Computed values

Q: What does DD-r2SCAN give for Hf on Si's site next to Mg on Si's site in beta-Si3N4 (space group P63/m) (net spin 1 μB at charge -1 and 0 μB at charge -2) (remark: from an extrapolated curve; such barriers missed their lab check, and real ones can be far lower)?
A: The classical capture barrier from the configuration-coordinate curves (hole capture at charge -2) is 0.71 eV.

Task: estimate the r2SCAN result for a Zn atom (bonded to 4 O; 2.60 Å from the defect) at an O vacancy holding two H (charge 0; as two H on metals; the missing O was bonded to 1 In, 1 Ga and 2 Zn; nearest metals Ga at 1.8 Å, Zn at 2.1 Å, In at 2.4 Å, Zn at 2.6 Å and Ga at 3.3 Å) in In-Ga-Zn oxide (amorphous, 1:1:4 metal atomic ratio) (remark: such values missed their lab check; a learned potential made the glass).
Answer: quadrupole coupling C_Q of ⁶⁷Zn -18.2 MHz and field-gradient asymmetry η 0.68